PBEsol run on tungsten carbide (WC) (Cmcm, orthorhombic), same cell size and shape as WB finished: calculated band gap = 0.00 eV; vs observed: unstrained WC (P-6m2): band gap 0 eV (a metal, no gap)
r2SCAN run on Rb2InCuCl6 (Fm-3m), -2.4% biaxial strain in the (001) plane finished: volume = 25.3 Å³/atom